Computed values

With rev-vdW-DF2, we obtain for an ordered monolayer of the silanetriol C7H10O3Si (O-H* + R-Si(OH)3 → O-Si(OH)2R* + H2O, R = benzyl) on α-quartz SiO2(0001) with 9.7 geminal silanols per nm² (3.25 molecules per nm², 2 per cell) (remark: this kind of calculation missed its lab check; such tilts were far too large; the silanes aren't cross-linked) a tail tilt ⟨θ⟩ from the surface normal of 40.5 °. Calculations on an isolated Co adatom on Au(111) under 3% biaxial tensile strain with transition-state theory on r²SCAN+rVV10 (remark: not checked against measurements; the prefactor is assumed, and may be tenfold off) yield an adatom-surface atom exchange rate per path at 25 °C of 160000 s⁻¹, an adatom-surface atom exchange rate per path at 100 °C of 4.6e+06 s⁻¹, an adatom-surface atom exchange rate per path at 250 °C of 2.2e+08 s⁻¹ and an adatom-surface atom exchange rate per path at 400 °C of 1.9e+09 s⁻¹. With LAK ΔSCF on r²SCAN geometries, we obtain for an O atom (of a hydroxyl; neighbours Zn at 1.99 Å (which has 4 O), In at 2.23 Å (6 O), In at 2.35 Å (5 O); H at 0.980 Å; 0.98 Å from the defect) at interstitial H (charge -1; as a hydroxyl; nearest metals Zn at 2.2 Å, Zn at 2.2 Å, Zn at 2.6 Å, In at 2.7 Å and In at 2.9 Å) in amorphous InZnO_x (In/Zn = 1/2) (remark: a learned potential made the glass; it may ionize in a larger cell; metals trap two of the electrons, and in HSE06 such forms are almost never as stable as charge +1; without the cell's charged background, about 0.2 eV higher per unit of positive charge) a ΔBE(O 1s) relative to the O mean in the defect-free film of 1.66 eV. With rev-vdW-DF2//r²SCAN+rVV10, we obtain for the reaction Sc* + F* + Htfac(g) → Sc(tfac)* + HF(g) (tfac = trifluoroacetylacetonate) at a top Sc atom (originally bonded to 5 F) on ScF3(100) at its fivefold site (1.62 nm² cell) (remark: not checked against measurements; includes a rearrangement of the surface) a reaction energy of the ligand's uptake of -0.81 eV. Calculations on Ti dissolved interstitially in low-k organosilicate glass (SiCOH) with two CH3 groups for every three Si (charge state +2, ground-state site in each structural model, averaged over models) with r2SCAN (remark: the glass is a bond-switching model) yield a QB(Ti) of 1.61 e and a total spin moment M_tot of 2 μB. Calculations on the etch step *Ga + *NH2 + HI(g) → *Ga-I + NH3(g) (HI turning NH2 into NH3) on NH2- and H-covered (10-10) face of GaN (one NH2 on each topmost gallium, one H on each topmost nitrogen) (cell area 0.99 nm²) with r²SCAN+rVV10 yield a Δμ⊥ per cell (outward positive, post-step minus pre-step surface, any gas product gone) of -0.24 e Å. With HISS, we obtain for Ga vacancy (V_Ga) near the heterojunction of pseudomorphic In0.5Ga0.5As with InP(001) (d = 5.2 Å from interface 1 into In0.5Ga0.5As, NN: 4 As) (remark: one site in one model; one charge is only metastable; the defect moves or rebonds away from this site; not converged with the cell's size; the same calculation in HSE06 missed its lab check) a Fermi level position above the In0.5Ga0.5As VBM where the stable charge state changes between +2 and +1 of -0.37 eV and a Fermi level position above the In0.5Ga0.5As VBM where the stable charge state changes between +1 and 0 of 1.15 eV. Calculations on a Ga atom (bonded to 5 O; 3.68 Å from the defect) at an O vacancy holding one H (charge +1; as H on metal; the missing O was bonded to 1 In, 2 Ga and 1 Zn; nearest metals Ga at 2.0 Å, Zn at 2.1 Å, In at 2.3 Å, Ga at 2.4 Å and Ga at 3.4 Å) in amorphous InGaZnO_x (In/Ga/Zn molar ratio 2/3/1) with r2SCAN (remark: such values missed their lab check; a learned potential made the glass; includes a lasting rearrangement of the glass) yield a gallium-71 quadrupolar coupling C_Q of 12.2 MHz and a quadrupole asymmetry parameter η of 0.86. Calculations on P on Si's site with added H near the interface of Si4O5N2 on Si(001) (1.0 Å into the Si from interface 1) with HSE06 (remark: one site in one model; not checked against measurements) yield an energy of the passivation reaction with respect to free H2 molecules, for a Fermi level at the center of the Si bandgap (negative values exothermic) of -0.14 eV. Calculations on the band of the skeletal bend at CH bonded to two C and Ru (mixed with the bend of CH bonded to two C and Ru; skeletal bend at Ru bonded to two C and 9 Ru; the higher in wavenumber of 2 such; one mode per cell) at the reacting site after the step C5H5* → C5H4* + H* (earlier: Cp is adsorbed alone) on Ru(0001) (clean) (1.0 nm² surface cell) with rev-vdW-DF2 (remark: such values missed their lab check in r2SCAN+rVV10; the product may have lower forms) yield a harm. freq. of 761 cm-1. With B3LYP-D4/C-PCM, we obtain for the combined attack of HF and H3O⁺ on a Ga(NH2)2(NH3)-NHGa(NH2)2(NH3) cluster representing GaN with Ga–N bond rupture in aqueous medium (3 additional explicit water molecules, 1 M preassociated etchant, incoming ligand binds to the metal first) (remark: this method missed its lab check; the metal has fewer neighbors than in many solids, so may react far more easily than its film; the metal may hold too few waters; ωB97M-V's barriers on metals are below measured ones; forms with a further bridge, which can be much lower, were left out) a rise in G at 25 °C evaluated between the same two points as the ωB97M-V barrier of 68.2 kJ mol⁻¹. Calculations on the Ti-B pair (Ti on Mo's site and interstitial B) in Mo (Im-3m) (108-site supercell, 4.81 Å apart, sharing 1 host neighbour, B beside 6 Mo) with PBEsol on rescaled r²SCAN geometries (remark: not checked against measurements; the interaction reaches far, so further shells and periodic images may matter) yield a binding energy Eb (positive values indicate an attractive interaction) of 0.084 eV. With r²SCAN+rVV10, we obtain for a neutral Sb atom on Si's site in clean Si(001)-2×1, strained by −3.0% in its plane (2.22 nm² cell) (remark: this method missed its lab check; may include the trapping of the dopant's carrier) an E_seg(9→1), top layer, negative = favourable of -1.88 eV, a segregation energy from the ninth to the second atomic layer, negative if favourable of -0.61 eV, an energy of the atom in the third layer between the dimer rows relative to the ninth layer of -0.32 eV, a ΔE_seg (L9 → L3, sub-dimer-row site), <0 favourable of -0.29 eV, a segregation energy to the 4th atomic layer from the 9th, between the dimer rows (negative = energetically favored) of -0.31 eV and a segregation energy from the ninth to the fourth atomic layer (under a dimer row), negative if favourable of -0.19 eV. Calculations on single-layer α-In2Se3-structured In2SSe2 with atomic planes S/In/Se/In/Se from the bottom up (uniform switching at fixed lattice from fourfold-below, sixfold-above, s = path length summed over all atoms, polar form having its fourfold metal below) with r²SCAN+rVV10 (remark: not checked against measurements) yield a ΔE at s = 0.38 Å of 5.8 meV per 5-atom cell, a ΔE at s = 0.77 Å of 17.3 meV per 5-atom cell, a ΔE at s = 1.15 Å of 24.3 meV per 5-atom cell, a ΔE at s = 1.54 Å of 18.0 meV per 5-atom cell, a ΔE at s = 1.92 Å of -3.5 meV per 5-atom cell and a ΔE at s = 2.3 Å of -24.1 meV per 5-atom cell. Calculations on Ti at the Σ5 (001) twist grain boundary in fcc Al (Al substitutional site, 3.1 Å off the boundary plane, 1 solute/0.80 nm²) with r2SCAN (remark: this method missed its lab check; may depend on the cell's size) yield an impurity segregation energy with respect to the substitutional position in bulk Al (negative = attractive) of -0.26 eV. Calculations on an O atom (bonded to 3 In; 2.69 Å from the defect) at an O vacancy holding one H (charge +1; as H on metal; the missing O was bonded to 2 In and 2 Ga; nearest metals Ga at 2.0 Å, In at 2.0 Å, In at 2.2 Å, Ga at 2.5 Å and Ga at 3.7 Å) in amorphous InGaO_x (In/Ga = 2/1) with r2SCAN (remark: not checked against measurements; a learned potential made the glass; without the cell's charged background, about 0.2 eV higher per unit of positive charge; with the core hole its sign may differ) yield an O 1s XPS binding energy shift (initial-state approximation) referenced to the mean of all O sites in the defect-free film of -0.51 eV and an initial-state O 1s core-level binding energy shift relative to the same atom in the defect-free structure of 0.15 eV. With PBEsol on HSE06 geometries, we obtain for Ta_Hf in ordered Hf0.5Zr0.5O2 (#7) (polar orthorhombic phase, Hf and Zr in alternate (001) planes, charge -2, spin 1/2, about C1 symmetry, nucleus: O with 2 Zr at 2.03 to 2.12 Å and 1 Ta at 2.06 Å, 2.06 Å from the atom with the most spin) (remark: this charge is never the stable one) an isotropic ¹⁷O hyperfine constant A_iso of -1.93 MHz, an A_dip(¹⁷O) (A∥ = A_iso + 2A_dip) of -4.75 MHz, an e²qQ/h for ¹⁷O of 2.19 MHz and a site spin magnetisation (Voronoi-cell integration) of 0.053 electrons. With HSE06 ΔSCF on r²SCAN geometries, we obtain for a Ga atom (neighbours O at 1.81, 1.87 and 1.87 Å; H at 1.59 Å; nearest metal Zn at 2.93 Å; 1.59 Å from the defect) at an O vacancy holding one H (charge -1; as H on metal; the missing O was bonded to 2 Ga and 1 Zn; nearest metals Ga at 1.8 Å, Ga at 1.8 Å, Zn at 2.4 Å, Zn at 3.0 Å and Zn at 3.3 Å) in amorphous GaZnO_x (Ga/Zn = 1/1) (remark: not checked against measurements; a learned potential made the glass; metals trap two of the electrons; without the cell's charged background, about 0.2 eV higher per unit of positive charge) a ΔBE(Ga 2p) relative to the Ga mean in the defect-free film of -0.64 eV. With r²SCAN+rVV10, we obtain for a Sn atom (in C6H18N3Sn; bonded to 3 N, and to Ni of the surface) of reacted Sn(NMe2)4 (split into C6H18N3Sn (on Ni and Si) and C2H6N (on Si)) on NiSi(010) (clean surface, Pnma indexing, b = shortest axis) (adsorbed at an areal density of 0.44/nm²) (remark: the thin slab distorts; the surface is metastable, as it has a lower form; other products may be lower) a d_min(Sn–N) of 2.07 Å, a maximum Sn–N bond length of 2.39 Å, a length of the Sn-Ni bond to the substrate of 2.53 Å and a height z (z = 0 at the top heavy atom of the adsorbate-free surface) of 2.1 Å. Calculations on a surface Pt atom (bonded to 9 Pt, and to Si of the adsorbate; 0.1 Å above the adsorbate-free surface's top heavy atom; one of 2 alike) beside reacted SiH2I2 (split into SiH (on Pt), H (on Pt) and 2 × I (on Pt)) on Pt(111) (clean surface) (adsorbed at an areal density of 0.94/nm²) with r²SCAN on r²SCAN+rVV10 geometries (remark: other products may be lower) yield a ground-state partial charge on Pt from Bader analysis of -0.48 e, a q_Bader(Pt) with the core hole (hole charge included) of -0.34 e and a range (max − min) of Pt 4f7/2 shifts over like atoms in the initial-state approximation of 0.08 eV. Calculations on a Zn atom (bonded to 4 O at 1.91 to 2.05 Å) in amorphous InZnO_x (In/Zn = 2/1) (non-defective cell, melt-quench realization 7) with HSE06 on r²SCAN geometries (remark: such values missed their lab check; a learned potential made the glass) yield a ⁶⁷Zn quadrupole coupling C_Q (eQV_zz/h) of -14.0 MHz. Calculations on Ti-doped InGaZnO4 (R3m, 4% of In sites, 4.9×10²⁰ cm⁻³) (Ga/Zn layer-ordered crystal, periodic neutral dopants, pristine r2SCAN cell, no SOC) with LAK on r²SCAN geometries (remark: not checked against measurements) yield a Fermi level position above the CBM (pristine host, same electron density, compensating jellium) of 0.763 eV. Calculations on one impact of a neutral 15 eV Ar atom on bare amorphous InGaZnO4 (incidence along the normal, b = 1.69 Å to O at the top and b = 0.10 Å to In at depth 1.2 Å below the top, aimed 0.1 Å from the highest In atom, slab at 0 K, depths referenced to the host's highest atom, positive below, negative above) with r²SCAN molecular dynamics (remark: one trajectory, not a mean; a learned potential made the glass) yield a kinetic energy (KE) of the bombarding particle after 54.1 fs of 5.21 eV, a kinetic energy (KE) of the bombarding particle after 66.8 fs of 5.57 eV and a kinetic energy (KE) of the bombarding particle after 79.3 fs of 5.60 eV. With RPBE//rev-vdW-DF2, we obtain for the reaction AlH2(hfac)* → AlH(hfac)* + H* on Al/Cu-terminated η2-CuAl(001) (axes b < c < a) (hfac: hexafluoroacetylacetonate) a barrier height from the adsorbed reactant to the transition state of 0.58 eV and a transition-state energy referenced to the vapor-phase reactant of -1.05 eV. With r²SCAN+rVV10, we obtain for the band of the symmetric Hf-O stretch of OH bonded to two Hf (2 modes per cell) at the reacting site before the step O-H* + O-Hf(OH)3* → (O)2Hf(OH)2* + H2O (earlier: HfCl4 binds at O-H and loses Cl as HCl, then H2O replaces the grafted group's Cl with OH, releasing HCl (three times)) on hydroxyl-terminated monoclinic HfO2(-111) with 2.3 terminal and 2.3 bridged OH per nm² (1.3 nm² surface cell) (remark: such values missed their lab check in r2SCAN+rVV10; less sure, as it couples to atoms that were held) a harmonic freq. (intensity-weighted avg.) of 493 cm-1 and a vibrational wavenumber in the harmonic approximation with hydrogen exchanged for deuterium of 485 cm-1. With PBE0-D3(BJ)/SMD//B3LYP-D4 with no outer waters, we obtain for B(H2PO4)(OH)2 + H3PO4 = B(H2PO4)2(OH)(H2O) (aqueous) (ligand, in any protonation state: phosphate) (remark: not checked against measurements, and ωB97M-V/SMD's mean absolute error on binding constants is 9.3 log units) a base-10 logarithm of the equilibrium constant at 25 °C of -1.0. With HSE06, we obtain for vanadium incorporated on the Cu sublattice in cuprite Cu2O (remark: this method missed its lab check on levels) a zero-phonon line (ZPL) for hole capture at q = 0 of 1.09 eV, a lattice relaxation energy for hole capture by the 0 charge state of 0.07 eV, a PL peak position for radiative hole capture by the 0 charge state of 1.02 eV and a full width at half maximum of the emission band at 300 K for hole capture at charge 0 of 0.14 eV. With G0W0@ωB97X-D3(BJ)//ωB97X-D3(BJ), we obtain for gaseous GeH2Et2 (name: diethylgermane) an IE of occupied level 1, numbered from the top with degenerate levels merged of 10.2 eV, an IE of occupied level 2, numbered from the top with degenerate levels merged of 10.7 eV, an IE of occupied level 3, numbered from the top with degenerate levels merged of 11.5 eV, an IE of occupied level 4, numbered from the top with degenerate levels merged of 12.7 eV, an IE of occupied level 5, numbered from the top with degenerate levels merged of 13.2 eV and an IE of occupied level 6, numbered from the top with degenerate levels merged of 14.5 eV. Calculations on nitrogen interstitial at the 90-degree Si-core basal-plane Shockley partial in SiC (#186) (4H polytype, Burgers vector 1/3⟨1-100⟩, line along ⟨11-20⟩, glide plane (0001), core structure: glide set, with the double-period reconstruction, one defect per 12.3 Å of line) with r2SCAN (remark: this method missed its lab check in Si) yield a segregation energy from the bulk (charge state 0) to the dislocation core (charge state +1), Fermi level at mid-gap, sign chosen so that positive means attraction of 3.20 eV, a binding energy to the dislocation in charge state +2 (positive = attractive) of 4.03 eV, a binding energy to the dislocation in charge state +1 (positive = attractive) of 3.93 eV, a binding energy to the dislocation in charge state 0 (positive = attractive) of 2.89 eV and a binding energy to the dislocation in charge state -1 (positive = attractive) of 2.99 eV. Calculations on the etch step H2O2(g) → H2O (near the surface, with no covalent bond to it) + O (on the site's neighbour Si and a further Si), with the surface's Si-Si and P-Si parted (the first reaction of H2O2 near the Si-Si back bond of (*Si)2(*SiH)SiH; doped with P; P in place of a subsurface Si, two bonds from the site) on Si(100)-(2×1), with one H on each dimer atom (1.18 nm² cell) with transition-state theory on r²SCAN+rVV10 (remark: this method missed its lab check on barriers; a state is metallic, and so sensitive to the k-mesh; another bond may react more easily; for very heavy doping, and the dopant's effect is uncertain by about 0.1 eV) yield a log10 reaction rate (s⁻¹ per free site, from gas, 1 Torr, 25 °C) of 4.9, a log10 reaction rate (s⁻¹ per free site, from gas, 1 Torr, 250 °C) of 4.4, a log10 reaction rate (s⁻¹ per free site, from gas, 1 Torr, 600 °C) of 4.4, a log10 of the forward rate constant (s⁻¹) at 25 °C, starting from the adsorbed reactant of 10.3 and a log10 of the forward rate constant (s⁻¹) at 250 °C, starting from the adsorbed reactant of 11.7. With PBEsol, we obtain for diffusion of the interstitial B in bulk RuAl (remark: the same calculation in r2SCAN missed its lab check) an E_mig of 1.37 eV. Calculations on an unsupported (111) film with a thickness of 3.11 nm, made of Ir (#225) (thickness: 14 atomic layers, adsorbate: F (ordered, top side only), coverage: 7.8 atoms/nm²) with PBEsol on rescaled r²SCAN geometries (remark: not checked against measurements) yield an energy of adsorption per fluorine atom from 1/2 F2, negative when bound, neglecting zero-point vibrations of -2.35 eV.